First-principles data

MgAu(111)/La3TaO7(110) junction
functional: r²SCAN+rVV10
remark: this method failed a lab check: work of separation
separation work: 1.40 J m⁻²

PdS2 monolayer/Re(0001)
functional: r²SCAN+rVV10
remark: the sheet didn't stay whole
work per unit area to rigidly separate the interface: 3.503 J m⁻²
height of the monolayer above the substrate surface: 2.064 Å
contact work function: 4.985 eV
vacuum level (VL) shift due to the added sheet: 0.523 eV

crystalline Hf3Ti on top of a-ZrO2
functional: DFT (r2SCAN)
remark: a learned potential made the glass
work function of the metal surface exposed by separating the interface: 3.964 eV
unrelaxed W_ad: 4.863 J m⁻²

KTaxSb1−xO3 (x = 0.5)/KTaO3 heterojunction on a (001) AgNbO3 substrate
functional: a dielectric-dependent hybrid + SOC
barrier height for holes going from KTa0.5Sb0.5O3 to KTaO3: -0.357 eV
theoretical band gap E_g of KTa0.5Sb0.5O3: 5.353 eV
theoretical band gap E_g of KTaO3: 3.830 eV